Computed values

Q: What does r2SCAN+U give for CaLaFeCrO6 [Pc]?
A: The me* (11° from [001]) is 9.5 m₀, the electron effective mass along b is 22 m₀ and the effective mass of conduction electrons along a direction inclined 11° to the reciprocal lattice vector a* is 34 m₀.